Calculated properties

Formula	Symmetry	Case	measured	Method	Result
orthorhombic Ba1 Co1 F4	No. 36	-	-	r2SCANh	formation energy -3.38 eV/atom
cubic nickel(II) oxide	-	-	longitudinal speed of sound = 6.58 km/s (298 K), transverse speed of sound = 3.68 km/s (293 K), Debye temperature = 578 K (NaCl structure, from elastic constants, from measured elastic constants)	optB86b-vdW	longitudinal speed of sound 6.72 km/s; transverse speed of sound 3.36 km/s; Debye temperature 533 K
γ-TiAl	P4/mmm	-	-	optB86b-vdW	elastic constant C33 174 GPa; elastic constant C44 115 GPa; elastic constant C66 41.3 GPa
alpha-cadmium phosphide	-	using the r²SCAN-relaxed structure	band gap = 0.5 eV (bulk)	HISS	theoretical band gap 1.00 eV